DFT results

interstitial-type H defect near the boundary of non-crystalline HfO<sub>2</sub> on non-crystalline InGaZn<sub>4</sub>O<sub>7</sub>, depth of 1.8 Å in amorphous HfO<sub>2</sub> from interface 1, 1 O neighbor(s) in charge state +1, 1 Ga and 1 Zn neighbor(s) in charge state -1; HSE06 (remark: one site in one model; shallow levels aren't counted); stable charge q between the valence and conduction band edges of a-InGaZn<sub>4</sub>O<sub>7</sub>: 1 e